Ac2NOCl (P3m1), chlorine-site bromine (Br_Cl), on 1 of 9 sublattice sites by optPBE-vdW → substitution energy 0.44 eV
SrZnBiF (P4/nmm), bismuth-site tin (Sn_Bi), on 1 of 8 sublattice sites by HSE06 → substitution energy 0.38 eV
SrAl2Ge2O8 (P-3), oxygen-site nitrogen (N_O) (2-fold site), on 1 of 24 sublattice sites by r²SCAN+D3(BJ) → substitution energy 5.46 eV
MgRu2Ge2 (P4/mbm), ruthenium-site platinum (Pt_Ru), on 1 of 12 sublattice sites by PBEsol → substitution energy -0.08 eV
TiTa4Mo5 (P4/mmm), titanium-site vanadium, on 1 of 4 sublattice sites by PET-MAD-S 1.6 (machine-learned potential) → substitution energy 0.01 eV
CsNa2H3 (Immm), Pb substituting for Na, 1 in 18 by r²SCAN+rVV10 → substitution energy 2.36 eV
Y5ScN6 (C2/m), yttrium-site indium (In_Y) (site 3 of 3), on 1 of 15 sublattice sites by PET-OMAD-S (machine-learned potential) → substitution energy 4.11 eV
CdZnI4 (P-4m2), Te substituting for I (next to 2 Cd), 1 in 16 by rVV10 → substitution energy 1.85 eV
LaRuCo2 (R3m), lanthanum-site barium (Ba_La), on 1 of 8 sublattice sites by SevenNet-l3i5 (machine-learned potential) → substitution energy 1.50 eV
2H-TaSe2, selenium-site antimony (Sb_Se), on 1 of 16 sublattice sites by r²SCAN+rVV10 (remark: doubtful: it includes the strain energy of another functional's geometry) → substitution energy 2.26 eV
Cd2Zn2S3Se (Fmm2), sulfur-site arsenic (As_S) (site 2 of 2), on 1 of 12 sublattice sites by r²SCAN+D3(BJ)-ATM (remark: doubtful: it includes the strain energy of another functional's geometry) → substitution energy 2.45 eV
La3ScO (R-3m), oxygen-site nitrogen (N_O), on 1 of 7 sublattice sites by r2SCAN → substitution energy 3.14 eV
InGa2P3 (P3m1), gallium-site silicon (Si_Ga) (site 3 of 4), on 1 of 12 sublattice sites by HSE06 (remark: doubtful: it includes the strain energy of another functional's geometry) → substitution energy 1.83 eV
ZrNi2Ge3 (I4/mmm), germanium-site tin (Sn_Ge) (7-fold site), on 1 of 12 sublattice sites by PBEsol → substitution energy 0.58 eV
SnSi9 (I-4), tin-site aluminum (Al_Sn), on 1 of 4 sublattice sites by HSE06 (remark: doubtful: it includes the strain energy of another functional's geometry) → substitution energy 0.71 eV
CoCuIn2 (P4/mmm), copper-site zinc (Zn_Cu), on 1 of 8 sublattice sites by MACE-MPA-0 (machine-learned potential) → substitution energy 0.40 eV
In5GaP6 (P1), S substituting for P (site 2 of 3), 1 in 18 by MACE-MPA-0 (machine-learned potential) → substitution energy -0.32 eV
InGa3Se4, gallium-site germanium (Ge_Ga) (site 3 of 3) in a sheet, on 1 of 12 sublattice sites by r2SCAN (remark: doubtful) → substitution energy 1.92 eV
KLiSO4 (P63), Cl substituting for O (2-fold site), 1 in 24 by PBEsol → substitution energy 3.12 eV
BaIr2In9 (P6/mmm), iridium-site iron (Fe_Ir), on 1 of 4 sublattice sites by HSE06 (remark: doubtful: it includes the strain energy of another functional's geometry) → substitution energy 2.98 eV
Cd5STe4 (Cm), tellurium-site arsenic (As_Te) (site 4 of 4), on 1 of 12 sublattice sites by PBEsol → substitution energy 1.40 eV
Pd2MnTe4 (I4_1/amd), tellurium-site selenium (Se_Te), on 1 of 16 sublattice sites by r2SCAN (remark: doubtful: it includes the strain energy of another functional's geometry) → substitution energy -0.13 eV
skutterudite BaPt4Ge12, platinum-site silver (Ag_Pt), on 1 of 8 sublattice sites by mBEEF (remark: doubtful: it includes the strain energy of another functional's geometry) → substitution energy 1.85 eV
CaAg2 (Imma), calcium-site hafnium (Hf_Ca), on 1 of 8 sublattice sites by LDA (remark: doubtful: it includes the strain energy of another functional's geometry) → substitution energy 1.77 eV
Y2CoNiB2N2 (P-4m2), Cd substituting for Co, 1 in 4 by OFR2 (remark: doubtful: it includes the strain energy of another functional's geometry) → substitution energy 2.74 eV
eulytite (Bi4Si3O12), silicon-site silver (Ag_Si), on 1 of 6 sublattice sites by N12 (remark: doubtful: it includes the strain energy of another functional's geometry) → substitution energy 11.65 eV
Fe3Al2Ge (P6_3/mmc), iron-site copper (Cu_Fe), on 1 of 18 sublattice sites by MACE-MPA-0 (machine-learned potential) → substitution energy 0.32 eV
Ag2CdSnS4 (I-42m), P substituting for S, 1 in 16 by TM (remark: doubtful: it includes the strain energy of another functional's geometry) → substitution energy 1.52 eV
IrIn3 (P4_2/mnm), indium-site silver (Ag_In) (8-fold site), on 1 of 24 sublattice sites by r²SCAN+SOC (remark: doubtful: it includes the strain energy of another functional's geometry) → substitution energy 0.00 eV
Hf4Nb2TiC7 (Imm2), carbon-site germanium (Ge_C) (site 3 of 7), on 1 of 14 sublattice sites by r2SCAN → substitution energy 3.15 eV
Hf3ZnGa3 (C2/m), gallium-site germanium (Ge_Ga) (next to 1 Ga, 5 Hf and 3 Zn), on 1 of 18 sublattice sites by PBEsol → substitution energy -0.11 eV
tetragonal ADA (H6AsNO4), arsenic-site tungsten (W_As), on 1 of 4 sublattice sites by r²SCAN+D3(BJ) (remark: doubtful: it includes the strain energy of another functional's geometry) → substitution energy -1.36 eV